{"compound": "triclinic Y3CuAl3", "space_group": "P-1, triclinic", "system": "Si-for-Al substitution (SiAl) (next to 2 Al), 1 in every 12 substituted", "method": "DFT-r2SCAN", "lattice parameter along the a axis [Å]": 4.398, "b-axis lattice constant [Å]": 5.794, "cell length c [Å]": 13.55, "average nearest-neighbor distance at the 2-coordinate dopant site [Å]": 2.565, "ΔV_atom/V_atom [%]": -1.299}
{"compound": "V4CrMn", "space_group": "P4/mmm", "method": "DFT-PBEsol", "DOS near EF (about ±0.2 eV) [states/eV per atom]": 0.834, "shear modulus (VRH average) [GPa]": 60.97, "VRH Young's modulus [GPa]": 168.1, "elastic stiffness coefficient c11 [GPa]": 403.5, "elastic stiffness coefficient c12 [GPa]": 152.8, "elastic stiffness coefficient c13 [GPa]": 146.6}
{"compound": "monoclinic SrCo3Rh2P2", "space_group": "Cm, monoclinic", "method": "PET-OMat-S (machine-learned potential)", "shear modulus (VRH average) [GPa]": 64.76, "VRH Young's modulus [GPa]": 166.3, "highest phonon frequency at q = 0 for the cell used in the calculation [cm^-1]": 403.5, "formation energy referenced to the Immm phases of SrRh5P2 and SrCo5P2 [meV atom⁻¹]": 12.36, "Poisson's ratio (Hill)": 0.284, "longitudinal wave speed cL in a polycrystal [km s⁻¹]": 5.324}
{"compound": "Ta2Mo3S10", "space_group": "Cm", "system": "sheet, 1 layer", "method": "rVV10", "work function Φ [eV]": 6.0}
{"compound": "tetragonal Cs2CaCl2I2", "space_group": "I4/mmm, tetragonal", "system": "(100)-oriented surface, 8.1 Å thick layer", "method": "HSE03", "valence band maximum below the vacuum level [eV]": 5.7}
{"compound": "hexagonal ScZrSnC", "space_group": "P-6m2, hexagonal", "method": "DFT-PBEsol", "elastic stiffness coefficient c33 [GPa]": 223.4, "elastic stiffness coefficient c44 [GPa]": 74.56, "Poisson's ratio (Hill)": 0.221, "longitudinal wave speed cL in a polycrystal [km s⁻¹]": 6.024, "transverse elastic wave velocity in the polycrystal [km s⁻¹]": 3.607, "Debye characteristic temperature from elastic data [K]": 456.5}
{"compound": "rock-salt InP", "space_group": "Fm-3m", "system": "Ir substituting for In, 25% Ir", "method": "DFT-HSE06", "DOS near EF (about ±0.4 eV) [states/eV per atom]": 0.254}
{"compound": "MgPdF4", "space_group": "Cmmm", "system": "(010) surface, 10.0 Å film", "method": "DFT-HSE06", "remark": "doubtful: it includes the strain energy of another functional's geometry", "surface formation energy [J/m^2]": 0.3}
{"compound": "AuCoF6", "system": "Ni-for-Co substitution (NiCo) in a sheet, 1 in every 4 substituted", "method": "DFT-HSE06", "remark": "doubtful: two programs disagree under PBEsol", "cell spin magnetic moment [Bohr magnetons]": 13}
{"compound": "rhombohedral InGaAl3Sb5", "space_group": "R3m, rhombohedral", "system": "(11-20)-oriented surface, 6.6 Å thick layer", "method": "DFT-r2SCAN", "electron affinity χ [eV]": 4.7}
{"compound": "orthorhombic TaWMoP3", "space_group": "Pmm2, orthorhombic", "system": "neutral W monovacancy (VW) (site 1 of 2), 48-atom cell, μi = μi(pure element)", "method": "DFT-PBEsol", "defect formation energy [eV]": 1.7}
{"compound": "rhombohedral Rb4CdCl6", "space_group": "R-3c, rhombohedral", "system": "Na-for-Rb substitution (NaRb) (8-fold site), 1 in every 16 substituted", "method": "DFT-r2SCAN", "substitutional energy [eV]": 0.8}
{"compound": "trigonal RaCd2P2", "space_group": "P-3m1, trigonal", "system": "Ge-for-P substitution (GeP), 1 in every 12 substituted", "method": "rSCAN", "remark": "doubtful: the moment doesn't fit the electron count, so bands are partly filled on this k-mesh", "cell spin magnetic moment [Bohr magnetons]": 0.553, "maximum site-projected spin moment [Bohr magnetons]": 0.080}
{"compound": "trigonal Sr6PtNi", "space_group": "P-31c, trigonal", "method": "DFT-PBEsol", "DOS near EF (about ±0.4 eV) [states/eV per atom]": 0.636}
{"compound": "monoclinic MgZnGa", "space_group": "C2/m, monoclinic", "method": "DFT-PBEsol", "K0 [GPa]": 62}
{"compound": "CaMo2Ge2C", "space_group": "P4/mmm", "system": "B substituting for C, 1 in 4", "method": "DFT-HSE06", "DOS near EF (about ±0.4 eV) [states/eV per atom]": 0.286}